TlSr2YCl8 in P2/m / r²SCAN+rVV10 / CBM effective mass: 8.20 m_e
Ca2SbF in Cmce / r²SCAN+rVV10 / CBM effective mass: 1.00 m_e
Fr2MnCl4 in I4/mmm / r²SCAN+U+rVV10 / CBM effective mass: 0.39 m_e
K2NaFeH6 in C2/c / r2SCAN meta-GGA / CBM effective mass: 7.30 m_e
CeTa4O12 in I4/mmm / r2SCAN meta-GGA / CBM effective mass: 14.00 m_e
NaNi4(PO4)3 in Pnnm / r²SCAN+U / CBM effective mass: 11.00 m_e
Tl2CuVCl6 in P-3m1 / r²SCAN+U+rVV10 / CBM effective mass: 2.30 m_e
PdP3O9 in Cc / r2SCAN meta-GGA / CBM effective mass: 6.40 m_e
NaTl2GdF6 in I4/m / r2SCAN meta-GGA / CBM effective mass: 0.51 m_e
CuInHfSe3 in P2_1/m / r2SCAN meta-GGA / CBM effective mass: 0.70 m_e
C4N2S2BrCl in Pnma / r²SCAN+rVV10 / CBM effective mass: 5.90 m_e
lithium niobite in R3m / r2SCAN meta-GGA / CBM effective mass: 2.90 m_e
α-strontium metatantalate / r2SCAN meta-GGA / CBM effective mass: 1.10 m_e
Ba6Bi2AsP in P21/c / r²SCAN+rVV10 / CBM effective mass: 0.23 m_e
KSr4Sb3O12 in Im-3m / r2SCAN meta-GGA / CBM effective mass: 0.41 m_e
potassium triiodomercurate(II) in Pna2_1 / r²SCAN+rVV10 / CBM effective mass: 0.53 m_e
SrAgP in P6_3/mmc / r2SCAN meta-GGA / CBM effective mass: 0.53 m_e
Tl2TeS8 in P-1 / r²SCAN+rVV10 / CBM effective mass: 1.10 m_e
MoBr2Cl2 in C2/m / r²SCAN+U+rVV10 / CBM effective mass: 3.30 m_e
Ba4N2ClF in R-3m / r²SCAN+rVV10 / CBM effective mass: 0.60 m_e
tripotassium hydrogen diselenate in C2/c / r2SCAN meta-GGA / CBM effective mass: 0.62 m_e
TlAg2SnBr8 in P-1 / r²SCAN+rVV10 / CBM effective mass: 2.90 m_e
LiLuSiO4 in Pnma / r2SCAN meta-GGA / CBM effective mass: 0.53 m_e
La2ZrN2Se2 in I4/mmm / r2SCAN meta-GGA / CBM effective mass: 0.35 m_e
InGa7As8 in F-43m / r2SCAN meta-GGA / CBM effective mass: 0.05 m_e
CsZn4(BO3)(PO4)2 in P2_1/m / r2SCAN meta-GGA / CBM effective mass: 0.49 m_e
Cs2Mg2Po3 in C2/m / r²SCAN+rVV10 / CBM effective mass: 0.20 m_e
RbAuI2Br in C2/m / r²SCAN+rVV10 / CBM effective mass: 0.17 m_e
K5GaSn2 in P2_1/m / r2SCAN meta-GGA / CBM effective mass: 0.27 m_e
SrNi2TeO6 in R3 / r²SCAN+U / CBM effective mass: 0.39 m_e
Ba3MnRu2O9 in P-3m1 / r²SCAN+U / CBM effective mass: 6.70 m_e
LaCuPBr in R-3m / r²SCAN+rVV10 / CBM effective mass: 0.84 m_e